First-principles data

MACE-MPA-0 (machine-learned potential) gives InGaAl2P3N (space group Pm) a volume of 19.3 Å³ per atom.
DFT-LDA gives the (11-20) facet of ordered Mg0.5Zn0.5Se (space group R3m) (8.1 Å thin film) a surface energy of 0.52 J m⁻².
PET-MAD-S 1.6 (machine-learned potential) predicts that ordered Hf0.5Ti0.5Si2 (space group C2/m) has a volume of 15.2 Å³ per atom.
AM05 gives the (001) facet of B1 PbS (6.0 Å thin film) a CBM depth below vacuum of 2.81 eV. As measured, PbS (Fm-3m) has an electron affinity of 4.6 eV (300 K).
DFT (PBE) gives the (11-20) facet of CsVBr3 (space group P63/mmc) (7.5 Å thin film) (remark: not the ground state) a CBM depth below vacuum of 2.34 eV.
DFT-LDA gives a sheet of SnPtSe4 (space group C2/m) (2 layers) an ionization potential (IP) of 5.56 eV.
optB88-vdW gives TiAlGa2O6 (space group R3) (remark: doubtful: it includes the strain energy of another functional's geometry) a formation energy per atom of -2.70 eV per atom.
DFT-LDA predicts that PtPdSi2 (space group Pmn21) has a volume of 14.6 Å³ per atom.
SCAN gives the (100) facet of In2GaAs3 (space group I-4m2) (8.4 Å thin film) (remark: doubtful: it includes the strain energy of another functional's geometry) a surface energy of 0.59 J m⁻².
PET-OMAD-S+D3(BJ) (machine-learned potential) gives InGaAlAs3 (space group Imm2) (remark: without LO-TO splitting) a highest Γ-point phonon frequency of 364 cm^-1.
DFT (PBEsol) predicts that P substituting for Sb (next to 1 Cd and 3 Sn) in CdSnSb2 (space group R3m) (1 in 14) has an electronic density of states near the Fermi level (within about 0.4 eV) of 0.268 states/eV per atom.
DFT (PBEsol) gives a neutral Mg vacancy (site 1 of 2) in CaMg3H8 (space group Immm) (24-atom cell) a calculated largest gap near EF of 0.268 eV and a calculated energy of the lowest unoccupied state relative to the highest occupied state of 0.268 eV.
DFT (PBEsol) gives Zr replacing Hf in HfFe2 (space group Fd-3m) (12.5% Zr doping) an electronic density of states near the Fermi level (within about 0.4 eV) of 0.832 states/eV per atom, a near-EF spin polarization of -9.03 %, a net spin magnetic moment per cell of 25.15 Bohr magnetons and a maximum atom-resolved spin moment of 1.829 Bohr magnetons.
PBEsol+D3(BJ) gives a sheet of rhombohedral Bi2Te3 (space group R-3m) (1 layer) a CBM depth below vacuum of 4.50 eV. In experiments on Bi2Te3 (R-3m), the electron affinity is 5.2 eV.
r2SCAN+rVV10 predicts that a neutral La monovacancy in LaIr3B2 (space group P6/mmm) (36-atom host supercell, chemical potentials taken from the elemental phases) has a formation energy of 3.36 eV.
DFT (PBEsol) predicts that Sn3GeSi2N8 (space group Pm) has a lattice parameter a of 8.126 angstrom, a b lattice parameter of 3.173 angstrom and a c of 8.274 angstrom.
r2SCAN meta-GGA predicts that InSb-I has a formation energy per atom of -0.24 eV per atom. When it is measured, the formation enthalpy is -30.5 kJ/mol (298.15 K).
DFT (PBE) gives Ga replacing Sn in ordered Sn0.25Si0.75 (space group P3m1) (substituted fraction x = 1/9) a lattice parameter a of 4.022 angstrom, a c of 6.728 angstrom, a mean dopant-site bond length (CN = 4) of 2.412 angstrom and a lattice volume change on a per-atom basis of -1.569 %.
vdW-DF-cx predicts that the (001) surface of PdNi5 (space group P2/m) (12.2 Å film) has a work function of 5.05 eV.
DFT-LDA gives the (0001) surface of β-Si3N4 (space group P63/m) (7.3 Å film) (remark: doubtful: it includes the strain energy of another functional's geometry) a surface energy of 3.22 J m⁻². In experiments on Si3N4 (phase not stated), the mean surface energy is 1.8 J/m² (powder, clean, not oxidised).
HSEsol gives a neutral In monovacancy in InGaAsSb (space group R3m) (cell size N_atoms = 28) a net spin magnetic moment per cell of 2.995 Bohr magnetons and a maximum atom-resolved spin moment of 0.212 Bohr magnetons.
SevenNet-l3i5 (machine-learned potential) predicts that KNaBi2Hf4O12 (space group Pmm2) has a volume of 14.3 Å³ per atom.
DFT (PBE) predicts that the (11-20) facet of Rb4IrAuC4 (space group P-3m1) (8.3 Å thin film) has an ionization potential (IP) of 2.17 eV.
r2SCAN+D3(BJ) predicts that a 2D form of AlB3N2P2 (space group Cm) (1 monolayer) (remark: doubtful: it includes the strain energy of another functional's geometry) has a formation energy per atom of -0.36 eV per atom.